Simulation summary

HSE06 run on Ti4N5 (I4/m), (100) surface, 13.2 Å film finished: near-Fermi-level density of states (DOS, window half-width ≈ 0.2 eV) = 0.168 states/eV per atom
HISS run on tantalum telluride (Ta2Te3) (#12) finished: near-Fermi-level density of states (DOS, window half-width ≈ 0.2 eV) = 0.233 states/eV per atom
PBEsol run on intermetallic TiPdAl(10-10) (#194), 3.8 Å film finished: near-Fermi-level density of states (DOS, window half-width ≈ 0.2 eV) = 1.416 states/eV per atom
r2SCAN run on calcium copper arsenide (CaCu8As4) (#87), (1 0 1) face, 3.6 Å film finished: near-Fermi-level density of states (DOS, window half-width ≈ 0.2 eV) = 0.527 states/eV per atom
r2SCAN run on intermetallic NbVMo2 (#225) finished: near-Fermi-level density of states (DOS, window half-width ≈ 0.2 eV) = 0.651 states/eV per atom, mean carrier speed at the Fermi energy = 6.839 10⁵ m/s
HISS run on intermetallic TiV2Mo, (110)-cut slab, about 9 Å thick, with Zr for the outermost Ti finished: near-Fermi-level density of states (DOS, window half-width ≈ 0.2 eV) = 0.972 states/eV per atom
LDA run on intermetallic Ti4MoBi(0 1 0) (#12), 3.4 Å film finished: near-Fermi-level density of states (DOS, window half-width ≈ 0.2 eV) = 1.747 states/eV per atom
r²SCAN-L run on intermetallic Nb2RhCo (#123) finished: near-Fermi-level density of states (DOS, window half-width ≈ 0.2 eV) = 0.941 states/eV per atom
HSE06 run on intermetallic V3Ir(1 1 0) (#225), 10.5 Å film finished: near-Fermi-level density of states (DOS, window half-width ≈ 0.2 eV) = 0.643 states/eV per atom
PBEsol run on intermetallic BaZn2Al5(1 0 0) (#71), 4.2 Å film (remark: doubtful) finished: near-Fermi-level density of states (DOS, window half-width ≈ 0.2 eV) = 0.572 states/eV per atom
PBEsol run on intermetallic RhPt4(1 1 0) (#87), 8.7 Å film finished: near-Fermi-level density of states (DOS, window half-width ≈ 0.2 eV) = 1.731 states/eV per atom
r2SCAN run on intermetallic RhIn2, (10-10)-cut slab, about 13 Å thick, with Al for the outermost In finished: near-Fermi-level density of states (DOS, window half-width ≈ 0.2 eV) = 0.392 states/eV per atom
r²SCAN+SOC run on Ba2Sc2Sb2P (#139) finished: near-Fermi-level density of states (DOS, window half-width ≈ 0.2 eV) = 0.828 states/eV per atom
r2SCAN run on intermetallic Pd2Au3In2(0 0 1) (#12), 13.2 Å film (remark: doubtful) finished: near-Fermi-level density of states (DOS, window half-width ≈ 0.2 eV) = 0.307 states/eV per atom
PBEsol run on hafnium cobalt silicide (HfCoSi) (#62), (0 1 0) face, 9.5 Å film finished: near-Fermi-level density of states (DOS, window half-width ≈ 0.2 eV) = 0.832 states/eV per atom
HSE06 run on CaHgSn (P63mc), (10-10) surface, 4.2 Å film finished: near-Fermi-level density of states (DOS, window half-width ≈ 0.2 eV) = 0.268 states/eV per atom